Simulation summary

According to transition-state theory on r²SCAN+rVV10 (no better than guessing on published processes), the initial uptake of triethylaluminium after the inhibitor aniline (100 Pa; a full layer wherever it stays) on bare Ru(0001) versus amorphous SiO2 with 4.1 OH per nm² (precursor at 10 Pa) (remark: this method missed its lab check on sticking probabilities; first steps on ideal surfaces, not a film's selectivity; one patch of a glass that a learned potential made; the slab has a lower form; this approach missed its lab check on selectivity; uptake on Ru(0001) is rough) has a log10 of the uptake rate on Ru(0001) over that on SiO2 (150 °C) of 0.0, a log10 of the uptake rate on Ru(0001) over that on SiO2 (250 °C) of 0.0 and a log10 of the uptake rate on Ru(0001) over that on SiO2 (350 °C) of 0.0.